Compound  Space group  System  Functional  Remark  Result
alpha-quartz SiO2  P3221  interstitial Ag, net spin 0 μB at charge +1 and 1 μB at charge 0  HISS  one charge is never the lowest (negative U); one vibration describes it poorly; such barriers missed their lab check, and real ones can be far lower  activation barrier for capture of an electron at charge +1, Marcus model 0.00 eV
zinc-blende InP  F-43m  vacancy of In, net spin 1 μB at charge 0 and 2 μB at charge -1, in a metastable form at charge 0  HISS  the same atoms are lower as another defect; may be a broken-symmetry spin state; the spin is unsure; the carrier changes its orbital on the way; such barriers missed their lab check, and real ones can be far lower  nonradiative hole capture barrier in the Marcus approximation, charge state -1 before capture 0.02 eV
GaN  -  Ni-for-Ga substitution, total magnetic moment 3 μB for q = 0 and 2 μB for q = -1  HISS  such barriers missed their lab check, and real ones can be far lower  activation barrier for capture of an electron at charge 0, Marcus model 1.29 eV; nonradiative hole capture barrier in the Marcus approximation, charge state -1 before capture 0.45 eV
hexagonal La2O3  -  Mn-for-La substitution, spin state with total moment 3 μB for defect charge +1 and 4 μB for defect charge 0, metastable form of the defect at charge 0  DD-r²SCAN  one charge is never the lowest (negative U); the host also self-traps holes; such barriers missed their lab check, and real ones can be far lower  nonradiative hole capture barrier in the Marcus approximation, charge state 0 before capture 0.03 eV
monoclinic HfO2  P21/c  interstitial Ir, net spin 1 μB at charge 0 and 0 μB at charge -1, in a metastable form at charge -1  HISS  one charge is never the lowest (negative U); such barriers missed their lab check, and real ones can be far lower  activation barrier for capture of an electron at charge 0, Marcus model 0.02 eV
sapphire (Al2O3)  -  Ru-for-Al substitution, spin state with total moment 2 μB for defect charge -3 and 1 μB for defect charge -4, metastable form of the defect at charge -3  HSE06  one charge is never the lowest (negative U); an unsure charge correction; one vibration describes it poorly; from an extrapolated curve; such barriers missed their lab check, and real ones can be far lower  activation barrier for capture of an electron at charge -3, Marcus model 0.55 eV; nonradiative hole capture barrier in the Marcus approximation, charge state -4 before capture 2.34 eV
4H-SiC  P63mc  C vacancy, C(k) site, total magnetization 0 μ_B (q = 0) and 1 μ_B (q = -1)  r2SCAN  a lower electronic state was found; one charge is never the lowest (negative U); the carrier changes its orbital on the way; such barriers missed their lab check, and real ones can be far lower  activation barrier for capture of an electron at charge 0, Marcus model 0.03 eV; nonradiative hole capture barrier in the Marcus approximation, charge state -1 before capture 1.11 eV
c-In2O3  -  Bi-for-In substitution, In site, CN = 6 (O), d_avg = 2.19 Å, M = 1 μB (q = +1), 0 μB (q = 0)  HSE06  such barriers missed their lab check, and real ones can be far lower  activation barrier for capture of an electron at charge +1, Marcus model 0.00 eV
zinc-blende Si0.5Ge0.5  F-43m  interstitial H atom, ordered alloy, total magnetic moment 1 μB for q = 0 and 0 μB for q = -1  HSE06  one charge is never the lowest (negative U); such barriers missed their lab check, and real ones can be far lower  activation barrier for capture of an electron at charge 0, Marcus model 1.34 eV; nonradiative hole capture barrier in the Marcus approximation, charge state -1 before capture 0.01 eV
monoclinic ZrO2  P21/c  Li-for-Zr substitution, total magnetic moment 1 μB for q = -2 and 0 μB for q = -3  HSE06  one charge is never the lowest (negative U); from an extrapolated curve; such barriers missed their lab check, and real ones can be far lower  activation barrier for capture of an electron at charge -2, Marcus model 1.20 eV
wurtzite AlN  P63mc  N on Al's site, net spin 1 μB at charge +1 and 0 μB at charge 0  DD-r²SCAN  the carrier changes its orbital on the way; such barriers missed their lab check, and real ones can be far lower  nonradiative hole capture barrier in the Marcus approximation, charge state 0 before capture 0.40 eV
β-Ga2O3  C2/m  Ga vacancy, Ga sublattice position coordinated by 4 O atoms, mean separation 1.84 Å, total spin magnetization 2 μB (charge state -1), 1 μB (charge state -2), metastable state of the -1 defect  HISS  one charge is never the lowest (negative U); such barriers missed their lab check, and real ones can be far lower  activation barrier for capture of an electron at charge -1, Marcus model 0.53 eV
Ge  -  substitutional Ag atom, total magnetic moment 2 μB for q = -1 and 1 μB for q = -2  HISS  the spin is unsure; such barriers missed their lab check, and real ones can be far lower  activation barrier for capture of an electron at charge -1, Marcus model 0.20 eV
Si  -  interstitial Ti atom, total magnetic moment 3 μB for q = +1 and 2 μB for q = 0  DD-r²SCAN  this level is far from its measurements; such barriers missed their lab check, and real ones can be far lower  activation barrier for capture of an electron at charge +1, Marcus model 0.06 eV
β-Si3N4  -  Os-for-Si substitution, total magnetic moment 1 μB for q = +1 and 0 μB for q = 0  HISS  such barriers missed their lab check, and real ones can be far lower  nonradiative hole capture barrier in the Marcus approximation, charge state 0 before capture 0.42 eV
C  Fd-3m  substitutional F atom, total magnetic moment 1 μB for q = +2 and 0 μB for q = +1  r2SCAN  may be a broken-symmetry spin state; one charge would lose its carrier to a band; such barriers missed their lab check, and real ones can be far lower  nonradiative hole capture barrier in the Marcus approximation, charge state +1 before capture 0.26 eV